Li₂Lu₃Si₃ [Cmcm] by DFT-r2SCAN -> max. atomic moment 0.14 μ_B, magnetisation μ_0M 0.07 T, magnitude of the spin polarisation of the Fermi-level density of states 24 %, energy advantage of parallel spin alignment over the best alternative arrangement 29 meV per magnetic atom
SrO [I-43d] by DFT-r2SCAN -> calculated minimum direct band gap 2.86 eV; vs lab value: SrO (NaCl type, Fm-3m): smallest direct gap = 5.79 eV (single crystal, 2 K, direct gap at X point)
CuIn₃Si₂ [Cmcm] by DFT-r2SCAN -> formation energy 0.03 eV per atom
YHfGe₂N₅ [P2₁/m] by DFT-r2SCAN -> calculated energy gap 1.53 eV
Ge5Si3O16 [P3121], (01-11) surface by DFT-r2SCAN -> specific surface energy 1.19 J m⁻²
KFe₅O₈ [P4₃32] by r2SCAN+U -> volume per atom 11.3 Å3/atom
CrRh₂Pt [P4/mmm] by DFT-r2SCAN -> modulus of rigidity 135 GPa, Young modulus 340 GPa
CuAuS₂ [C2/m] by r2SCANh -> volume per atom 20.7 Å3/atom
(102) BaCuTeF surface [P4/nmm] by DFT-r2SCAN -> specific surface energy 0.37 J m⁻²
La₃Ti₂N₅ [I4/mmm] by DFT-r2SCAN -> net spin moment 0.00 μB per atom
Ir₂O₃F [R-3m] by DFT-r2SCAN -> formation energy -0.73 eV per atom
CuHfTaTe₅ [P2₁/m] by r2SCAN+rVV10 -> ρ_calc 8.39 g/cm³, E_compound − E_competing phases 108 meV/atom, cohesive energy 4.43 eV per atom, DOS at the Fermi level 0.35 per eV per atom